r2SCAN ΔSCF on r2SCAN+rVV10 geometries gives a surface Ru atom (bonded to 9 Ru, and to C of the adsorbate; 1.2 Å below the adsorbate-free surface's top heavy atom) beside intact adsorbed CF3 on Ru(0001)-(2×2) with 0.25 ML of O in hcp sites (adsorbate coverage of 0.99 per nm²) (remark: its lab check passed, but had no case like this) a BE(Ru 3d5/2) relative to the Fermi edge with single-line experimental calibration of 279.58 eV, a ΔBE(Ru 3d5/2) vs. the substrate peak of -0.41 eV, a Ru 3d5/2 core-level shift excluding final-state screening, relative to the same line of the substrate of -0.45 eV and a core-hole screening contribution to the Ru 3d5/2 BE shift relative to the substrate signal of 0.04 eV.

RPBE ΔSCF on r2SCAN+rVV10 geometries gives a Ru atom (bonded to 3 Ti of the surface) of reacted RuO4 (split into Ru (on Ti) and 4 × O (on Ti)) on bare TiN(111), ending in Ti (adsorbate coverage of 1.08 per nm²) (remark: its lab check passed, but had no case like this; its calibration, in a metal, may not carry over; other products may be lower; less sure for a transition metal in a compound) a BE(Ru 3d5/2) relative to the Fermi edge with single-line experimental calibration of 278.82 eV.